A neutral missing germanium atom (V<sub>Ge</sub>) in rhombohedral Co<sub>3</sub>NiGeSi<sub>3</sub> [R3] (supercell of 32 atoms) was studied in DFT-PBE, where its density of states N(E) averaged over approximately E<sub>F</sub> ± 0.4 eV equals 0.390 states/eV per atom.

Within PBEsol+D3, a neutral missing silicon atom (V<sub>Si</sub>) (8-fold site) in triclinic Al<sub>8</sub>C<sub>3</sub>Si<sub>3</sub> [P-1] (supercell of 28 atoms) is found to have a density of states N(E) averaged over approximately E<sub>F</sub> ± 0.4 eV of 0.247 states/eV per atom.

orthorhombic NiGe(010) [Pnma] (t<sub>film</sub> = 5.2 Å) was studied in DFT-PBE, where its density of states N(E) averaged over approximately E<sub>F</sub> ± 0.4 eV equals 0.574 states/eV per atom.

Within DFT-PBEsol, a cadmium-for-aluminum substitution (Cd<sub>Al</sub>) in trigonal ordered In<sub>0.5</sub>Al<sub>0.5</sub>As [P-3m1] (on 1 of 9 sublattice sites) is found to have a density of states N(E) averaged over approximately E<sub>F</sub> ± 0.4 eV of 0.405 states/eV per atom.